Within HSE06, a (010) film of Ta3Mo2Rh (about 13 Å thick ({110} on the underlying cubic axes)) is found to have a density of states within about 0.2 eV of the Fermi level of 0.545 states/eV per atom.
Within WC, a (010) slab of Ru₂PtCuAl₂ (Cmmm) (12.6 Å film) is found to have a computed band gap of 0.00 eV.